Calculated properties

crystal & space group & functional & net spin moment [Bohr magnetons per atom] \\
\hline
Pd$_{3}$Ni$_{5}$ & P4/mmm, no. 123 & r²SCAN & 0.56 \\
Pu$_{2}$Na$_{3}$SbTe$_{6}$ & C2/m, no. 12 & r²SCAN+rVV10 & 0.00 \\
KFe$_{3}$S$_{2}$O$_{14}$H$_{6}$ & R-3m, no. 166 & r²SCAN+U & 0.19 \\
Pt$_{2}$CoV$_{2}$ & C2/m, no. 12 & r²SCAN & 0.00 \\
MoTl$_{2}$CsBr$_{6}$ & P2$_{1}$/c, no. 14 & r²SCAN+U+rVV10 & 0.30 \\
Au$_{2}$Ba$_{8}$O & C2/m, no. 12 & r²SCAN+rVV10 & 0.16 \\
Ni$_{2}$Gd$_{2}$O$_{5}$ & P4/mmm, no. 123 & r²SCAN+U & 0.00 \\
FePoBr$_{6}$ & P-1, no. 2 & r²SCAN+U+rVV10 & 0.00 \\
MnK$_{3}$Br$_{5}$ & I4/mcm, no. 140 & r²SCAN+U+rVV10 & 0.00 \\
MnAg$_{2}$BaBr$_{8}$ & P-1, no. 2 & r²SCAN+U+rVV10 & 0.00 \\
NpMgKTe$_{3}$ & P2$_{1}$/m, no. 11 & r²SCAN+rVV10 & 0.00 \\
CuRh$_{5}$Fe$_{4}$ & P4/mmm, no. 123 & r²SCAN & 1.84 \\
CoFe$_{3}$Ta$_{2}$ & P6$_{3}$/mmc, no. 194 & r²SCAN & 1.37 \\
Ag3Cu2PuO6 & C2/m & r²SCAN+U & 0.00 \\
IrV$_{2}$Ti & F-43m, no. 216 & r²SCAN & 0.21 \\
ZrMg$_{5}$Sc$_{2}$ & Amm2, no. 38 & r²SCAN & 0.00 \\